Calculated properties

We ran r2SCAN on Zr segregated at the Σ5 (310)[001] symmetric tilt grain boundary in bcc Mo (most favorable segregation site, 1 solute per 0.78 nm²) and found that its solute-to-nearest-Mo distance for the Zr solute is 2.71 Å, its Bader partial charge of the Zr impurity atom is 1.21 e and its V_Voronoi of the Zr solute is 18.5 Å^3.